First-principles data

a mean-field microkinetic model on rev-vdW-DF2 (worse than guessing on published processes) gives thermal atomic layer deposition of Rh on Rh(111) from Rh(CH2CHCH2)3 and H2, with Rh(CH2CHCH2)3 dosed first (doses: 10 Pa for 2 s then 100 Pa for 10 s, with 5 s purges) (remark: this model missed its lab check; the model has no sink for the precursor's carbon, so any that stays limits growth; self-limited growth) a net GPC (Rh, 100 °C) of 0.59 atoms/nm², a net GPC (Rh, 200 °C) of 1.2 atoms/nm², a net GPC (Rh, 300 °C) of 1.3 atoms/nm² and a net GPC (Rh, 400 °C) of 1.3 atoms/nm².